MgTe in F-43m by r2SCAN+rVV10 → E_hull (compound itself excluded from the hull) -494 meV per atom
Bi5Ir2O12 in C2/m by r2SCAN (remark: with spin-orbit coupling) → E_hull (compound itself excluded from the hull) 55 meV per atom
HgAs in P-3m1 by optB86b-vdW (remark: with spin-orbit coupling) → E_hull (compound itself excluded from the hull) 61 meV per atom
lutetium tritelluride in Cmcm by r2SCAN+rVV10 (remark: with spin-orbit coupling) → E_hull (compound itself excluded from the hull) 34 meV per atom
ScTe5 in Cmcm by r2SCAN → E_hull (compound itself excluded from the hull) 53 meV per atom
Ni3Bi2Sb in Cmcm by r2SCAN (remark: with spin-orbit coupling) → E_hull (compound itself excluded from the hull) 67 meV per atom
Ti10VBi5 in I422 by r2SCAN (remark: with spin-orbit coupling) → E_hull (compound itself excluded from the hull) 55 meV per atom
CuPbAs in P-6m2 by r2SCAN (remark: with spin-orbit coupling) → E_hull (compound itself excluded from the hull) 48 meV per atom